DFT results

compound & case & method & remark & alloy formation energy referenced to the corresponding BN and AlN sheets [meV per atom] \\
\hline
AlBN$_{2}$ & 2D sheet & DFT (PBEsol) & doubtful: the cell and its end members may not have kept one structure & 285.9 \\
AlB$_{3}$N$_{4}$ & 2D sheet & PET-OMat-S (machine-learned potential) & doubtful: the cell and its end members may not have kept one structure & 245.5 \\
Al$_{3}$BN$_{4}$ & 2D sheet & DFT (r2SCAN) & doubtful: the cell and its end members may not have kept one structure & 202.8 \\